First-principles data

crystal, case, functional, remark, log10 of an upper bound on the high-pressure rate constant in s⁻¹ (200 °C), log10 of an upper bound on the high-pressure rate constant in s⁻¹ (300 °C), log10 of an upper bound on the high-pressure rate constant in s⁻¹ (400 °C)
gas-phase reaction TiF4(NHMe2) → TiF4 + HNMe2, -, a collision-limit estimate on CCSD(T)//PBE0-D3(BJ), not checked against measurements, 6.8, 8.7, 10.1
gas-phase reaction CoCp(CO)(OH2) → CoCp(OH2) + CO, -, a collision-limit estimate on PBE0-D3(BJ), not checked against measurements; a ground state's spin is unsure, 0.9, 3.8, 5.8
the gas-phase reaction Mo(acac)3 → Mo(acac)2 + acac, acac: acetylacetonato, a collision-limit estimate on PBE0-D3(BJ), not checked against measurements, -20.9, -13.5, -8.3
gas-phase reaction YCp3(SMe2) → YCp3 + Me2S, -, a collision-limit estimate on CCSD(T)//PBE0-D3(BJ), not checked against measurements, 10.8, 12.1, 12.9
gas-phase reaction Nb(tBu)Cl4 → NbCl4 + tBu, -, a collision-limit estimate on ωB97M(2)//PBE0-D3(BJ), not checked against measurements, 5.7, 8.1, 9.8
the gas-phase reaction HfCl3(OH) → HfCl3 + OH, -, a collision-limit estimate on ωB97M(2)//PBE0-D3(BJ), not checked against measurements, -44.0, -33.4, -25.9
gas-phase reaction InBr3 → InBr2 + Br, -, a collision-limit estimate on CCSD(T)//PBE0-D3(BJ), not checked against measurements, -16.5, -10.6, -6.4
gas-phase reaction GaMe2(SiH3) → GaMe(SiH3) + Me, -, a collision-limit estimate on ωB97M(2)//PBE0-D3(BJ), not checked against measurements, -16.7, -10.7, -6.4
gas-phase reaction [Ga(NMe2)]2 → 2 Ga(NMe2), -, a collision-limit estimate on CCSD(T)//PBE0-D3(BJ), not checked against measurements, 8.5, 10.2, 11.4
gas-phase reaction Si(iBu)F3 → SiF3 + iBu, -, a collision-limit estimate on ωB97M(2)//PBE0-D3(BJ), not checked against measurements, -26.1, -18.1, -12.4
gas-phase reaction PH2(OEt) → PH2 + OEt, -, a collision-limit estimate on r2SCAN-D4//PBE0-D3(BJ), not checked against measurements, -13.9, -8.1, -4.0
gas-phase reaction Co(MeCp)(cod) → Co(MeCp) + cod, "cod: 1,5-cyclooctadiene", a collision-limit estimate on CCSD(T)//PBE0-D3(BJ), not checked against measurements; the program warned about an electronic state, -17.4, -10.7, -5.9